DFT results

- MgRb2S4Si (space group I-42d, tetragonal): r2SCAN+rVV10 mass per unit volume 3.00 g cm⁻³, ΔE vs. competing phases 84 meV/atom, cohesive energy 3.91 eV/atom